| Formula | Case | Theory | Remark | Result |
|---|---|---|---|---|
| [Sn(HSO$_4$)(H$_2$O)$_4$]⁺(aq) | roughly square pyramidal, singlet, ligand bound by 1 sulfuryl O, protonated at sulfuryl O; ligand, in any protonation state: sulfate | ωB97M-V/SMD//B3LYP-D4 with 12 explicit outer waters | - | total intrinsic atomic orbital charge on the outer waters 0.47 e |
| cubic diamond (carbon) | $\mathrm{S_{C}}$-$\mathrm{Vac_{C}}$, charge -1, spin 1/2, about D3d symmetry, nucleus: C with 4 C at 1.53 to 1.55 Å, 4.08 Å from the atom with the most spin, mean of 12 alike | r²SCAN on HSE06 geometries | - | net spin on the atom (in its Voronoi cell) 0.003 electrons |
| clean TiN(100) slab | Al atom (in CH3AlCl; bonded to C and Cl, and to N and Ti of the surface) of the adsorbed product of the step AlMe2Cl → AlMeCl* + Me*, surface coverage 0.86 nm⁻² | r²SCAN ΔSCF on r²SCAN+rVV10 geometries | not checked against measurements; the program warned about the relaxation's electronic state; the product may have lower forms | core-level Al 2p3/2 binding-energy shift (relative to Al bonded to 2 C and Cl in gaseous AlMe2Cl, after adding the adsorbate-free surface's work function) -4.77 eV; initial-state part of the Al 2p3/2 shift (relative to Al bonded to 2 C and Cl in gaseous AlMe2Cl, after adding the adsorbate-free surface's work function) -1.39 eV; final-state (screening) part of the Al 2p3/2 shift (relative to Al bonded to 2 C and Cl in gaseous AlMe2Cl, after adding the adsorbate-free surface's work function) -3.38 eV |
| adsorbate-free Co (0001) facet | surface Co atom (bonded to 9 Co, and to C of the adsorbate; 0.1 Å above the adsorbate-free surface's top heavy atom; one of 3 alike) beside reacted CF2 (split into CF (on Co) and F (on Co)), surface coverage 1.19 nm⁻² | PBEsol ΔSCF on r²SCAN+rVV10 geometries | its lab check passed, but had no case like this; its calibration, in a metal, may not carry over; other products may be lower; about the mean of a spin-split line | core-level Co 2p3/2 binding energy (from the Fermi level, calibrated to one measured line) 778.30 eV |